{"formula": "Ag5AuSn2", "sg": "Amm2, No. 38", "xc": "AM05", "calculated bandgap [eV]": 0.00}
{"formula": "Zr4IrPt", "sg": "P4/mcc, No. 124", "xc": "PET-MAD-S 1.6 (machine-learned potential)", "formation energy [eV per atom]": -0.77}